formation of NH₂* and C* from CNH₂* on the Si-terminated (011) facet of RhSi in the MnP structure (axis convention b < a < c) / rev-vdW-DF2 (remark: this method missed its lab check) / reaction barrier measured from the adsorbed reactant: 1.39 eV
Ru(EtCp)2 adsorbed on β-Si3N4(0001) with 6.0 OH and 6.0 NH per nm², coverage 0.67 per nm², intact / r²SCAN+rVV10 (remark: the surface is metastable, as it has a lower form) / shortest adsorbate-surface Ru(ads)···H(surf) contact (non-bonded): 2.56 Å / largest change in ruthenium-carbon bond length on adsorption: 0.019 Å
gas-phase dissociation WO2(NMe2)⁻ → WO(NMe2) + O⁻ / ωB97M-V//ωB97X-D3(BJ) (remark: not checked against measurements) / E_diss at 0 K: 7.77 eV
polar orthorhombic (Pca21) ZrO₂ with Sc on 3.12% of the cation sites and Nb on 3.12% of the cation sites, stress-free, one quasi-random Zr30ScNbO64 cell, lowest unconstrained path found for polarization reversal in 32 formula units / HSE06 on r²SCAN+rVV10 geometries / calculated E_gap (at the transition state): 4.92 eV
non-crystalline Ga-Zn oxide of metal composition Ga:Zn = 1:5, O atom (neighbours Zn at 1.91 Å (which has 4 O), Zn at 1.92 Å (5 O), Zn at 1.96 Å (4 O), Zn at 2.22 Å (5 O); 2.51 Å from the defect) at interstitial H (charge 0; as H on metal; nearest metals Zn at 1.8 Å, Zn at 1.8 Å, Zn at 2.7 Å, Zn at 2.9 Å and Zn at 2.9 Å) / HSE06 on r²SCAN geometries (remark: a learned potential made the glass; this form is never the stable one in HSE06) / local s spin magnetization inside the PAW sphere: 0.003 electrons / p component of the local spin magnetization in the PAW sphere: 0.084 electrons
*SiH₂I → *SiHI + *H on C54-TiSi₂(111) (Si-terminated) / r²SCAN+rVV10//rev-vdW-DF2 (remark: not checked against measurements) / reaction energy relative to isolated adsorbed species, without coadsorbate interactions: -0.24 eV
amorphous mixed oxide of indium, gallium and zinc in the atomic proportions 1:1:4, O atom (neighbours Ga at 1.89 Å (which has 5 O), Zn at 2.04 Å (4 O), Ga at 2.08 Å (5 O), In at 2.25 Å (5 O); H at 2.21 Å; 2.21 Å from the defect) at interstitial H (charge 0; as H on metal; nearest metals Zn at 1.8 Å, Zn at 2.1 Å, Ga at 2.4 Å, Zn at 2.4 Å and Zn at 2.9 Å) / HSE06 on r²SCAN geometries (remark: a learned potential made the glass; this form is never the stable one in HSE06) / local s spin magnetization inside the PAW sphere: 0.004 electrons / p component of the local spin magnetization in the PAW sphere: 0.094 electrons
antipolar orthorhombic (Pbca) HfO2 with C on 6.25% of the cation sites, stress-free, one quasi-random Hf30C2O64 cell / r2SCAN (remark: not checked against measurements) / shortest pseudocubic lattice parameter: 5.022 Å / intermediate pseudocubic lattice constant: 5.070 Å / long-axis lattice parameter of the pseudocubic cell: 5.220 Å
NH on unpassivated, bare W(110), coverage 0.88 per nm², intact / vdW-DF2 / shortest bond from adsorbate N to surface W: 2.14 Å
amorphous SiO2 with 4.1 OH per nm², I atom (bonded to Hf; I-Hf 2.69 Å; one of 2 alike) of intact adsorbed HfI4, coverage 0.69 per nm² / PBEsol ΔSCF on r²SCAN+rVV10 geometries (remark: its lab check passed, but had no case like this; one small patch, and a learned potential made the glass; the surface is metastable, as it has a lower form) / I 3d5/2 BE (vs. E_vac of the adsorbate-free surface, one-point calibration to experiment): 624.73 eV
the reaction Ir(cod)(Cp)* + O* → Ir(cod)* + cyclo[CH(O)CHCHCHCH]* on Ir(211), cod: 1,5-cyclooctadiene / harmonic transition-state theory on rev-vdW-DF2 (remark: this method missed its lab check on barriers; the path may rise further; a much lower path may exist; only an estimate, as no saddle converged) / log10 k_fwd (s⁻¹ per site, unit coverages) at 200 °C: -4.4 / log10 k_fwd (s⁻¹ per site, unit coverages) at 300 °C: -1.5 / log10 k_fwd (s⁻¹ per site, unit coverages) at 400 °C: 0.6 / log10(k_rev/s⁻¹) at 300 °C, per site at unit coverages: -25.4
amorphous In2O3, hydroxyl's O at interstitial H (charge -1; with two electrons trapped on metals) / HSE06 ΔSCF on r²SCAN geometries (remark: a learned potential made the glass; most sites may ionize in a larger cell; some sites aren't minima in HSE06; most sites include a lasting rearrangement of the glass; most sites are probably less stable than at charge +1) / O 1s binding energy shift scatter (1σ, 16 sites): 0.26 eV
substitutional C at the Si site 2.1 Å below the Sc-terminated ScSi(010) surface, axes c < a < b / r²SCAN+rVV10 on rescaled rev-vdW-DF2 geometries (remark: the same calculation in rev-vdW-DF2 missed its lab check on pure metals) / reaction energy for C substitution on the Si site, consuming CH₄(g) and producing 2 H₂(g) and Si(s): 3.49 eV
monoclinic hafnium oxide in P2₁/c, F–F complex (Fᵢ–F_O), charge -1, spin 1/2, on the O site with 3 Hf at a mean 2.08 Å, about C1 symmetry, nucleus: Hf with 7 O at 2.07 to 2.30 Å, 3.27 Å from the atom with the most spin / HSE06 / spin-up minus spin-down electron count in the atom's Voronoi cell: 0.180 electrons / integrated s spin density inside the atomic PAW sphere: 0.001 electrons / integrated p spin density inside the atomic PAW sphere: 0.002 electrons / d contribution to the site's PAW-sphere spin magnetisation: 0.153 electrons
gaseous BH3(PH3), name: trihydrido(phosphine)boron / PBE0-D3(BJ)//ωB97X-D3(BJ) (remark: not checked against measurements; the ion is at best metastable) / vertical detachment energy (VDE) of the anion as a loosely bound fragment complex: 2.61 eV
HfN/GaN/HfN stack in short circuit ((0001)-oriented wurtzite film, Hf-terminated (111) electrodes), 8 cation planes thick, rock-salt HfN strained to fit the film, single domain / r²SCAN+rVV10 (remark: not checked against measurements; an interface reacted; a band edge is near the Fermi level in r2SCAN+rVV10, so carriers may spill into the film) / normal component of the electric field within the film (negative if directed against the polarisation): -6.9 MV/cm
anatase-phase TiO₂ in which 2 Zn and 4 Ta replace Ti atoms in a cell of 12 formula units, lowest arrangement found, stress-free, space group P-1, the ideal anatase cell's axes a ≤ b / r²SCAN+rVV10 (remark: this method missed its lab check) / frequency of the soft mode polarized along a: 116 cm-1 / soft phonon frequency for polarization along b: 236 cm-1 / frequency of the soft mode polarized along c: 338 cm-1 / fraction of the a-axis ionic permittivity due to the soft mode: 0.10 / proportion of the ionic dielectric response along b arising from the soft phonon: 0.40 / proportion of the ionic dielectric response along c arising from the soft phonon: 0.18
an adlayer of acac on Mo(111), 1.55 nm² cell, acac: acetylacetonate / r²SCAN+rVV10//rev-vdW-DF2 (remark: not checked against measurements; a forced packing, past saturation) / Ē_f per adsorbate (θ = 4.5 nm⁻², zero of energy: CH₄(g), H₂O(g), H₂(g)): 4.21 eV
gas-phase reaction ZnI2 + HF → ZnFI + HI / transition-state theory on PBE0-D3(BJ) (remark: not checked against measurements; the saddle lies below the separated products; the barrier from the reactants' complex may be much higher) / base-10 logarithm of the per-molecule reaction rate in s⁻¹ at 200 °C and p(co-reactant) = 100 Pa: -2.6 / base-10 logarithm of the per-molecule reaction rate in s⁻¹ at 300 °C and p(co-reactant) = 100 Pa: -1.4 / base-10 logarithm of the per-molecule reaction rate in s⁻¹ at 400 °C and p(co-reactant) = 100 Pa: -0.5
electron-impact dissociative attachment of C₂H₅Br gas forming C₂H₅ and Br⁻, parent molecule: bromoethane / r²SCAN-D4//ωB97X-D3(BJ) (remark: not checked against measurements) / thermochemical reaction threshold ΔE(0 K): -0.51 eV
Br atom elimination from SiH₂Br upon gas-phase electron capture to leave the SiH₂⁻ anion / r²SCAN-D4//ωB97X-D3(BJ) (remark: not checked against measurements) / thermochemical reaction threshold ΔE(0 K): 2.02 eV
amorphous mixed oxide of indium, gallium and zinc in the atomic proportions 1:2:1, O atom (neighbours Ga at 2.00 Å (which has 5 O), Zn at 2.09 Å (4 O), Ga at 2.10 Å (5 O), In at 2.10 Å (5 O)), defect-free, quenched sample 1, 1 eV broadening, energy scale calibrated to ZnO's measured peak / r²SCAN with half a core hole (remark: not checked against measurements; a learned potential made the glass) / O K-edge XAS peak cross-section (1st of 2 peaks): 1.11 Mb / maximum cross-section σ_max of O K-edge absorption peak 2 of 2: 1.13 Mb
reaction Al(N(CH3)2)2(EtCp)* → Al(N(CH3)2)(EtCp)* + N(CH3)2* on Al-terminated RuAl(100) / harmonic transition-state theory on optB88-vdW//rev-vdW-DF2 (remark: the same calculation in rev-vdW-DF2 missed its lab check on barriers) / log₁₀ of the forward rate constant k_f (s⁻¹) at 200 °C: 4.5 / log₁₀ of the forward rate constant k_f (s⁻¹) at 300 °C: 6.1 / log₁₀ of the forward rate constant k_f (s⁻¹) at 400 °C: 7.2 / log10(k_rev/s⁻¹) at 300 °C, per site at unit coverages: 9.9 / base-10 logarithm of the reactive sticking coefficient at 300 °C: 0.0
RP-phase Sr₃Zr₂O₇, stress-free, space group Cmc21, the ideal Ruddlesden-Popper cell's axes a ≤ b / LDA (remark: this method missed its lab check) / a-axis length: 4.068 Å / b lattice parameter: 4.068 Å / unit-cell dimension c: 20.583 Å / V_f.u.: 170.29 Å³